First-principles data

crystal  symmetry  case  functional  result  measured
In2AlBP4  Amm2  -  r2SCAN  unit-cell parameter a 3.835 angstrom; length of lattice vector b 7.668 angstrom; c 11.15 angstrom; mass density 3.962 g/cm³; average nearest-neighbor distance ⟨dNN⟩ 2.236 angstrom  -
Ga4P2AsSb  P3m1  +1% uniaxial strain along [1-100]  r2SCAN  unit-cell parameter a 4.026 angstrom; c 13.21 angstrom; mass density 4.845 g/cm³; average nearest-neighbor distance ⟨dNN⟩ 2.417 angstrom; minimum first-shell distance around P 2.359 angstrom; first-shell P bond distance (max.) 2.438 angstrom  -
GaPSSe₃  P1, #1  -  r2SCAN  unit-cell parameter a 5.767 angstrom; length of lattice vector b 5.861 angstrom; c 6.112 angstrom; mass density 3.960 g/cm³; average nearest-neighbor distance ⟨dNN⟩ 2.180 angstrom; minimum first-shell distance around Se 2.215 angstrom  -
GaAl2PSb2  P3m1  +3.6% biaxial strain in the (0001) plane  r2SCAN  unit-cell parameter a 4.361 angstrom; c 10.14 angstrom; mass density 3.960 g/cm³; average nearest-neighbor distance ⟨dNN⟩ 2.554 angstrom; minimum first-shell distance around Al 2.362 angstrom; first-shell Al bond distance (max.) 2.676 angstrom  -
NaDyS₂  R3̄m, #166  -  PBEsol  unit-cell parameter a 3.931 angstrom; c 19.72 angstrom; mass density 4.711 g/cm³; average nearest-neighbor distance ⟨dNN⟩ 2.760 angstrom  a = 3.978, c = 19.92 Å (α-NaFeO2 type, X-ray diffraction)
NaLaIn2I6  R3  -  r2SCAN  unit-cell parameter a 8.544 angstrom; c 21.60 angstrom; mass density 4.207 g/cm³; average nearest-neighbor distance ⟨dNN⟩ 3.235 angstrom  -
MgHg₃S₂Te₂  Pm, #6  (001) plane strained biaxially by -0.8%  r2SCAN  unit-cell parameter a 7.132 angstrom; length of lattice vector b 4.372 angstrom; c 7.618 angstrom; mass density 6.609 g/cm³; average nearest-neighbor distance ⟨dNN⟩ 2.580 angstrom; minimum first-shell distance around Mg 2.429 angstrom  -
SrIrGe₂  R3̄m, #166  (0001) plane strained biaxially by +2.25%  PBEsol  unit-cell parameter a 4.266 angstrom; c 16.10 angstrom; mass density 8.348 g/cm³; average nearest-neighbor distance ⟨dNN⟩ 2.713 angstrom; minimum first-shell distance around Sr 3.136 angstrom; first-shell Sr bond distance (max.) 3.136 angstrom  -
Cs2NaZnF6  Fm-3m  -  r2SCAN  unit-cell parameter a 8.700 angstrom; mass density 4.722 g/cm³; average nearest-neighbor distance ⟨dNN⟩ 2.232 angstrom; minimum first-shell distance around Cs 3.083 angstrom; first-shell Cs bond distance (max.) 3.083 angstrom  -
CaInSCl  R3m, #160  -  r²SCAN+rVV10  unit-cell parameter a 3.977 angstrom; c 24.26 angstrom; mass density 3.334 g/cm³; average nearest-neighbor distance ⟨dNN⟩ 2.797 angstrom; average nearest-neighbor distance around Cl (CN = 3) 2.742 angstrom  -
AgTaCl6  R-3  -  HSE06  unit-cell parameter a 6.500 angstrom; c 17.61 angstrom; mass density 3.877 g/cm³; average nearest-neighbor distance ⟨dNN⟩ 2.410 angstrom; minimum first-shell distance around Cl 2.355 angstrom; first-shell Cl bond distance (max.) 2.355 angstrom  -
Pb₂Cd₂S₃Te  Pm, #6  [010] axis strained uniaxially by +1.5%  r2SCAN  unit-cell parameter a 7.344 angstrom; length of lattice vector b 4.363 angstrom; c 7.621 angstrom; mass density 5.873 g/cm³; average nearest-neighbor distance ⟨dNN⟩ 2.627 angstrom; minimum first-shell distance around Pb 2.747 angstrom  -